- Nb2O5 [I4/mmm], at 1.5 GPa: DFT (PBE) (remark: doubtful) hole conductivity effective mass (directional harmonic mean) 1.475 m_0
- InGaZnO4 [R3m]: DFT (PBEsol) hole conductivity effective mass (directional harmonic mean) 0.962 m_0
- HfZrGe2O8 [Cm]: r2SCAN meta-GGA hole conductivity effective mass (directional harmonic mean) 3.405 m_0
- WMo3O8 [P-6m2]: rev-vdW-DF2 hole conductivity effective mass (directional harmonic mean) 0.564 m_0
- Sc4In3N7 [C2/m], +2% uniaxial strain along [010], other dimensions held: optB88-vdW hole conductivity effective mass (directional harmonic mean) 0.454 m_0
- KNbO3 [P4mm]: DFT (PBEsol) (remark: doubtful) hole conductivity effective mass (directional harmonic mean) 1.434 m_0
- In2GeSiO7 [Cm]: r2SCAN meta-GGA (remark: doubtful) hole conductivity effective mass (directional harmonic mean) 1.863 m_0
- Bi4SeS5 [P21/m]: r2SCAN meta-GGA (remark: doubtful) hole conductivity effective mass (directional harmonic mean) 0.940 m_0
- alpha-GaAsO4, +3% biaxial strain in the (11-20) plane: DFT-LDA (remark: doubtful) hole conductivity effective mass (directional harmonic mean) 3.372 m_0
- GeSiO4 [C2221], +2% uniaxial strain along [001], other dimensions held: DFT (PBE) hole conductivity effective mass (directional harmonic mean) 2.696 m_0
- HgZnS2 [Cm], -0.8% biaxial strain in the (001) plane: DFT (PBE) hole conductivity effective mass (directional harmonic mean) 0.177 m_0, strain energy 0.813 meV atom⁻¹, avg. in-plane stress (+ = tension) -0.633 GPa
- AgBF4 [Cmcm]: LAK (remark: doubtful) hole conductivity effective mass (directional harmonic mean) 5.237 m_0
- W4S7Se [P3m1], at 0.5 GPa: PBE+D3(BJ) hole conductivity effective mass (directional harmonic mean) 0.788 m_0
- Pb2GaNbO6 [P4/mmm]: DFT (PBE) hole conductivity effective mass (directional harmonic mean) 0.463 m_0
- SiO2 [C2/c]: PW91 (remark: doubtful) hole conductivity effective mass (directional harmonic mean) 2.610 m_0
- Mg2CaHgO4 [R3m], at 15 GPa: vdW-DF hole conductivity effective mass (directional harmonic mean) 1.509 m_0
- Cd2ZnSeTe2 [P3m1]: r2SCAN+rVV10 hole conductivity effective mass (directional harmonic mean) 0.218 m_0
- WMo3S8 [Pmm2], +3% biaxial strain in the (010) plane, other dimensions held: r2SCAN+rVV10 hole conductivity effective mass (directional harmonic mean) 0.656 m_0, strain energy 27.88 meV atom⁻¹, avg. in-plane stress (+ = tension) 7.967 GPa
- CdPbO2 [P4mm]: rev-vdW-DF2 hole conductivity effective mass (directional harmonic mean) 1.071 m_0
- PbZn3SeSTe2 [Cm]: DFT (PBE) hole conductivity effective mass (directional harmonic mean) 0.777 m_0, Hill-averaged shear modulus GH 13.50 GPa, Young's modulus E in the Hill approximation 35.99 GPa, Poisson's ratio (Voigt–Reuss–Hill average) 0.333, longitudinal wave velocity of the polycrystalline aggregate 3.089 km s⁻¹
- Zn2STe [P3m1]: DFT (PBEsol) (remark: doubtful: the gap is so narrow that the bands may be inverted) hole conductivity effective mass (directional harmonic mean) 0.213 m_0
- In4TeSe2S [P3m1]: PBE+D3 (remark: doubtful: the gap is so narrow that the bands may be inverted) hole conductivity effective mass (directional harmonic mean) 0.187 m_0
- Zr3Hf3N8 [Imm2]: r2SCAN meta-GGA (remark: doubtful) hole conductivity effective mass (directional harmonic mean) 0.654 m_0
- ScLiZr2O6 [I-42m]: DFT (PBEsol) hole conductivity effective mass (directional harmonic mean) 1.259 m_0
- LiSbZr2O6 [C2/m]: r2SCAN meta-GGA (remark: doubtful) hole conductivity effective mass (directional harmonic mean) 2.627 m_0
- GeHf5N8 [Pm]: DFT (PBEsol) (remark: doubtful) hole conductivity effective mass (directional harmonic mean) 1.688 m_0
- Cd2Zn3S5 [R3m], -2% biaxial strain in the (11-20) plane: WC hole conductivity effective mass (directional harmonic mean) 0.438 m_0, strain energy 5.729 meV atom⁻¹, avg. in-plane stress (+ = tension) -2.031 GPa
- SnSi3O8 [C2], +1% uniaxial strain along [001], other dimensions held: DFT-LDA hole conductivity effective mass (directional harmonic mean) 3.323 m_0, strain energy -0.030 meV atom⁻¹, applied uniaxial stress (σ > 0 for tension) 0.370 GPa
- defect chalcopyrite HgGa2S4 [I-4], +2% uniaxial strain along [001]: SCAN hole conductivity effective mass (directional harmonic mean) 0.416 m_0
- α-SnCN2H5I3 [Amm2]: mBJ hole conductivity effective mass (directional harmonic mean) 0.142 m_0
- Cu2AlGaO4 [Imm2], +1% biaxial strain in the (001) plane: DFT (PBEsol) (remark: doubtful) hole conductivity effective mass (directional harmonic mean) 5.072 m_0
- SrHfO3 [Imma], +1.5% biaxial strain in the (001) plane: DFT (PBE) (remark: doubtful) hole conductivity effective mass (directional harmonic mean) 2.187 m_0